- cubic KHgF3 (100)/cubic KCl (100) interface: r²SCAN+rVV10 with HSE06 band edges hole barrier from KHgF3 into KCl 0.771 eV, electron barrier from KCl into KHgF3 -3.66 eV
- wurtzite-stannite Cu2CdSiS4 (010) covered by cubic SrMg (100): r²SCAN+rVV10 smallest cross-interface atomic separation 2.63 angstrom, interface dipole Δ -1.16 eV
- cubic NaCl (100)/tetragonal BaTe3 (100) interface, lattice match 2: r²SCAN+rVV10 with HSE06 band edges hole barrier from NaCl into BaTe3 -2.01 eV, electron barrier from BaTe3 into NaCl 3.29 eV
- P-3m1 ZrS2(0001) on I4/mmm BaO2(001): r²SCAN+rVV10 work of separation 0.373 J m⁻², smallest cross-interface atomic separation 2.89 angstrom, interface dipole Δ 0.815 eV
- orthorhombic CdP2 (100)/cubic Ge (110) interface: r²SCAN+rVV10 with HSE06 band edges hole barrier from CdP2 into Ge -1.17 eV, electron barrier from Ge into CdP2 0.280 eV
- monoclinic Ga4GeO8 (001) covered by tetragonal GeO2 (110): r²SCAN+rVV10 work of separation 2.38 J m⁻², smallest cross-interface atomic separation 1.88 angstrom, interface dipole Δ 0.496 eV
- Al2O3–Ir3Ag interface: DFT (r2SCAN) (remark: a learned potential made the glass) vacuum work function of the separated metal slab 4.33 eV, unrelaxed interfacial separation energy per unit area 1.09 J m⁻²
- Nb2O5 (111) with an Au (111) overlayer: r²SCAN+rVV10 interfacial separation 2.29 angstrom
- Zn8TeSe7 [P-4m2, no. 115], carriers: electrons: HSE06 with spin-orbit coupling where it matters, over all directions electron effective mass m* 0.14 m_e
- YIn(BO3)2 [R-3, no. 148]: hybrid DFT (HSE06) calculated smallest direct band-gap energy Eg,dir 6.29 eV
- vertical CF/WSeTe heterostructure of monolayers: r²SCAN+rVV10 E_bind 15.2 meV/Å^2, interlayer spacing 3.32 angstrom
- F-43m BN(110) on Fm-3m BaF2(110): r²SCAN+rVV10 work of separation 0.751 J m⁻², smallest cross-interface atomic separation 1.50 angstrom, interface dipole Δ 3.18 eV
- cubic TiCoSb (110) covered by cubic CuBr (110): r²SCAN+rVV10 work of separation 1.55 J m⁻², smallest cross-interface atomic separation 2.47 angstrom, interface dipole Δ 0.0645 eV
- WSe2 on PtTe2: r²SCAN+rVV10 with HSE06 band edges electron barrier from PtTe2 into WSe2 0.423 eV
- Fm-3m Pt(111) on Fm-3m Rb2Te(111): r²SCAN+rVV10 (remark: this method failed a lab check: work of separation) work of separation 1.05 J m⁻²
- BaMg3GeAs [C2/m], no spin: DFT (r2SCAN) mass density 3.78 g/cc, E_coh 2.93 eV per atom, N(EF) 0.189 per eV per atom
- MgBe2Te3 [Cmc2_1, no. 36]: DFT (r2SCAN) magnetic moment 0.00 μ_B/atom
- R-3m Ba2NF(10-14) on Fm-3m Xe(100): r²SCAN+rVV10 work of separation 0.145 J m⁻², smallest cross-interface atomic separation 3.67 angstrom, interface dipole Δ 0.0303 eV
- cubic CaTe (100)/cubic Ca3SnO (100) interface: r²SCAN+rVV10 with HSE06 band edges hole barrier from CaTe into Ca3SnO -2.27 eV, electron barrier from Ca3SnO into CaTe -0.484 eV
- CaSi–SiGe (001) interface: r²SCAN with HSE06 band edges n-SBH 0.706 eV, p-SBH 0.329 eV
- trigonal BaMg2Sb2 (0001)/hexagonal MoSe2 (0001) interface: r²SCAN+rVV10 with HSE06 band edges hole barrier from BaMg2Sb2 into MoSe2 0.928 eV, electron barrier from MoSe2 into BaMg2Sb2 0.693 eV
- InxGa1−xAs (x = 0.5)/In0.75Ga0.25As0.3125P0.6875 heterostructure on InP(001): HSE06 + spin-orbit coupling electron barrier from In0.5Ga0.5As into In0.75Ga0.25As0.3125P0.6875 0.197 eV, hole barrier from In0.5Ga0.5As into In0.75Ga0.25As0.3125P0.6875 0.242 eV, calculated bandgap of In0.5Ga0.5As 0.652 eV, calculated bandgap of In0.75Ga0.25As0.3125P0.6875 1.09 eV
- Ba2CaP2 [Cmcm]: hybrid DFT (HSE06) minimum vertical separation between the two lowest conduction bands near the CBM (HSE06, up to 5 eV) 0.26 eV
- cubic CuCl (110)/B1 MgO (100) interface: r²SCAN+rVV10 with HSE06 band edges hole barrier from CuCl into MgO 0.470 eV, electron barrier from MgO into CuCl -3.86 eV